DFT results

Formula, Case, Theory, Remark, H Bader charge [e]
O-site H (H_O) in an amorphous InGaZnO4 model cooled at 270 K/ps, "charge 0, with H bonded to Ga at 1.62 Å, Zn at 2.09 Å, In at 2.30 Å, and 2.63 Å from the nearest O", r2SCAN meta-GGA, a learned potential made the glass, -0.46